Simulation summary

Crystal, System, Theory, Remark, Harmonic vibrational frequency [cm^-1], Harmonic wavenumber after deuteration (H → D) [cm^-1]
"SiO₂(101) (α-cristobalite, 4.9 single silanols/nm²)", "band of the C-C stretch of CH bonded to two C and Ru (mixed with the skeletal bend at Ru bonded to five C and two O; the lower in wavenumber of 2 such; one mode per cell) at the reacting site after the step O-H* + RuCp2 → O-Ru(C5H5)* + CpH, A_cell = 1.6 nm²", r²SCAN+rVV10, such values missed their lab check in r2SCAN+rVV10; the product may have lower forms, 1119, 1061